Calculated properties

Calculations on Ba2Mg2Zn3 in C2/m with DFT-r2SCAN yield a heat of formation of -0.11 eV per atom.
Calculations on Pt4CoV5 in P4/mmm, #123 with DFT-r2SCAN yield a heat of formation of -0.52 eV per atom.
Calculations on SrPd2Zn2 in I4/mmm with DFT-r2SCAN yield a heat of formation of -0.59 eV per atom.
With r2SCAN+rVV10, we obtain for BiTlK2 in Pbcm, #57 a heat of formation of -0.41 eV per atom.